DFT results

c-Si, complex of substitutional C and substitutional Au, q = +1, point group Cs, approximately C_3v; RPBE at r2SCAN's lattice; mean distance from C to 3 Si neighbours (for the defect's C, 64-site cell, one k-point): 1.959 Å